First-principles data

Task: estimate the r2SCAN+rVV10 result for the etch step *TiCl2 + HCl(g) → *TiCl2-Cl + H (on 1 O), where Cl is shared with Ti (HCl splitting its H-Cl bond) on TiO₂(110) (rutile, chlorinated, terminal Cl: 2.6 nm⁻², bridging Cl: 2.6 nm⁻²) (site with four Ti–O bonds (1.83, 1.84, 1.96, 2.01 Å) and two Ti–Cl bonds (2.47, 2.50 Å) on one Ti in the starting structure, 1.15 nm² per cell) (remark: includes the strain of a crowded layer; sensitive to the slab's thickness; the saddle covers only a later part of the step).
Answer: Ti-Cl separation at the saddle point (bond formed in the reaction) 2.85 Å, Cl-H separation at the saddle point (bond broken in the reaction) 1.39 Å and lower bound on ν‡, the imaginary frequency at the saddle point 305 cm⁻¹